Simulation summary

HSE06 on r2SCAN geometries gives a Ga atom (bonded to 4 O; 3.29 Å from the defect) at interstitial H (charge -1; as H on metal; nearest metals Zn at 1.7 Å, Zn at 1.7 Å, Ga at 3.3 Å, Zn at 3.5 Å and In at 3.7 Å) in amorphous InGaZnO4 of low density (5.53 g/cm³) (remark: such values missed their lab check; a learned potential made the glass; usually not the lowest form at this charge) a quadrupole coupling C_Q of ⁷¹Ga of 18.4 MHz. RPBE//r2SCAN+rVV10 predicts that the etch step (*O)2SiF2 + MeOH(g) → (*O)SiF2(OCH3) + *OH (MeOH breaking the Si-O back bond; once the site has reacted with 1 HF) on a-SiO2 (4.1 OH/nm²) (at the Si that starts bonded to F at 1.57, F at 1.58, O at 1.59 and O at 1.61 Å, whose 1.61 Å bond breaks, 1.45 nm² cell) (remark: not checked against measurements; one patch of a glass that a learned potential made; one site of one small amorphous model; the surface is metastable, as it has a lower form) has an adsorption energy before reaction (negative if bound) of -0.38 eV and a reaction energy (from the separated reactants to the product) of -0.04 eV.